Calculated properties

At the PBEsol level, a neutral molybdenum antisite on the niobium site in NbW₅Mo₂ (space group #139) (32-atom supercell, referenced to the pure elements) shows a formation enthalpy of 0.25 eV.
At the PBEsol level, lithium replacing mercury in Mg₂HgZnTe₄ (space group #115) (1-in-4 replacement) (remark: doubtful) shows a net magnetic moment of the simulation cell (spin only) of 0.201 Bohr magnetons and a largest on-site spin moment of 0.023 Bohr magnetons.
According to r2SCANh, nickel replacing silicon (site 1 of 2) in barium metasilicate (BaSiO₃) (space group #166) (doped with 8.33% nickel) has a computed largest energy gap near the Fermi level of 2.682 eV and a computed E_LUMO − E_HOMO of 2.682 eV.
At the AK13 level, Nb₃S₅ (space group #1) shows a computed E_LUMO − E_HOMO of 0.000 eV.
At the BEEF-vdW level, the (10-10) facet of Sc₆Zr₂Ag (space group #189) (14.6-Å-thick slab) shows a work function φ of 3.72 eV.
At the PBEsol+DMFT level, chromium diarsenide (CrAs₂) (space group #12) shows a largest screened d-shell local moment in the paramagnetic phase of 0.382 Bohr magnetons, a largest instantaneous d-shell moment m_inst of 1.994 Bohr magnetons and a QP mass enhancement of 1.359.
At the r2SCAN level, Sr₂CoReO₆ (space group #14) (remark: not the ground state) shows a length of lattice vector a of 5.591 Å, a lattice parameter b of 5.562 Å, a unit-cell parameter c of 9.632 Å, a mass density of 7.026 g/cc, an average nearest-neighbour interatomic distance of 2.052 Å and an angle between the a and c axes of the conventional cell of 125.4 degrees.
At the vdW-DF2 level, MgZnSiGeO₆ (space group #8) shows a computed VBM–CBM gap of 2.02 eV.
At the PBEsol+DMFT level, a (100)-oriented slab of Co₃PtNi₂ (with a thickness of about 11 Å, orientation given in the ordered crystal's own axes) shows a largest screened d-shell local moment in the paramagnetic phase of 1.483 Bohr magnetons, a largest instantaneous d-shell moment m_inst of 1.854 Bohr magnetons and a QP mass enhancement of 2.880.
According to AM05, BaFeAl₃ (space group #221) has an electronic DOS in a window of about ±0.4 eV centered on the Fermi energy of 0.389 states/eV per atom.
According to r2SCAN, La2CoAuC (space group P4/mmm) has a length of lattice vector a of 5.372 Å, a unit-cell parameter c of 3.629 Å, a mass density of 8.654 g/cc, an average nearest-neighbour interatomic distance of 2.448 Å and an average distance from Au to its 22 nearest neighbors of 3.730 Å.
At the LAK level, the (010) facet of PbSnSTe (space group #11) (4.3-Å-thick slab) shows an ionization energy of 4.79 eV.
According to PBEsol, the (101) facet of Ta₄CoSi (space group #124) (3.9-Å-thick slab) has an electronic DOS in a window of about ±0.2 eV centered on the Fermi energy of 1.034 states/eV per atom.
At the LDA level, Rb₂CaBr₄ (space group #12) shows a hole conductivity effective mass (directional harmonic mean) of 0.865 m₀, a shear modulus (VRH average) of 12.37 GPa, an isotropic Young's modulus in the Voigt–Reuss–Hill (VRH) scheme of 31.35 GPa, a Voigt-Reuss-Hill Poisson ratio ν_VRH of 0.267 and a speed of sound (longitudinal, polycrystalline) of 3.157 km/s.
According to HSE03, the (110) facet of Sc₃CP (space group #63) (13.3-Å-thick slab) has an electronic DOS in a window of about ±0.2 eV centered on the Fermi energy of 0.606 states/eV per atom.
According to PET-OMat-S (machine-learned potential), rhodium replacing titanium in TiCoSi (space group #157) (1-in-9 replacement) has a substitution energy E_sub of 0.46 eV.
According to r2SCAN, a neutral interstitial hydrogen atom in silver bismuth tungstate (AgBiW₂O₈) (space group #82) (simulation box of 24 atoms) has a max. displacement of host atoms of 0.479 Å.
According to HSEsol, HfFeRhIn (space group F-43m) has an electronic DOS in a window of about ±0.4 eV centered on the Fermi energy of 0.110 states/eV per atom.
At the MACE-MPA-0 (machine-learned potential) level, the (100) facet of ZrAuCu (space group #107) (8.5-Å-thick slab) shows a γ_surf of 1.61 J/m^2.
According to PBEsol, S substituting for O (site 1 of 6) in Y4Zr3O12 (space group P-1) (1 in 24) has a computed largest energy gap near the Fermi level of 3.553 eV and a computed E_LUMO − E_HOMO of 3.553 eV.
At the PBEsol level, the (10-10) surface of Sr6RhSb2 (space group P-62m) (15.0 Å film) shows a work function φ of 2.52 eV.
According to r2SCAN+rVV10, Zr substituting for Pa in Pa (space group I4/mmm) (1 in 32) (remark: doubtful: it includes the strain energy of another functional's geometry) has a substitution energy E_sub of 0.30 eV.
At the r2SCAN level, a neutral N interstitial in HfCo2NiSi5 (space group P3m1) (36-atom cell) shows an electronic DOS in a window of about ±0.4 eV centered on the Fermi energy of 0.365 states/eV per atom.
According to SevenNet-l3i5+D3(BJ) (machine-learned potential), a neutral carbon vacancy (site 2 of 2) in Si₇C₄Ge₃ (space group #146) (42-atom supercell, referenced to the pure elements) has a formation enthalpy of -0.08 eV.
At the PBEsol level, gallium replacing aluminum (site 6 of 6) in PtNiCu₂Al₆ (space group #156) (1-in-24 replacement) (remark: doubtful) shows an electronic DOS in a window of about ±0.4 eV centered on the Fermi energy of 0.200 states/eV per atom.
At the PBE0 level, sulfur replacing oxygen (site 4 of 4) in monoclinic lanthanum orthotantalate (space group #14) (1-in-16 replacement) shows a computed largest energy gap near the Fermi level of 4.476 eV and a computed E_LUMO − E_HOMO of 4.476 eV.
According to r2SCAN, a neutral silver vacancy in Mg₄Pt₂Ag (space group #166) (simulation box of 28 atoms) has an electronic DOS in a window of about ±0.4 eV centered on the Fermi energy of 0.317 states/eV per atom.
At the PET-OMat-S+D3(BJ) (machine-learned potential) level, a 2D form of Mo₂S₃Te (space group #10) (layer count 3) shows a cleavage energy Ecl of 0.56 J/m^2.
According to HSE06, sulfur replacing tellurium (site 2 of 2) in BaSrAg₂Te₂F₂ (space group #99) (1-in-8 replacement) has a computed largest energy gap near the Fermi level of 2.181 eV and a computed E_LUMO − E_HOMO of 2.181 eV.
At the HISS level, WSi₅C₅N (space group #1) (small pair separation) shows an electronic DOS in a window of about ±0.4 eV centered on the Fermi energy of 0.210 states/eV per atom.
At the r2SCAN level, the (100) facet of Zr₃GaO (space group #63) (5.2-Å-thick slab) shows a work function φ of 3.33 eV.
At the OFR2 level, MgYCu (space group P-62m) shows a volume per atom of 20.7 Å3/atom.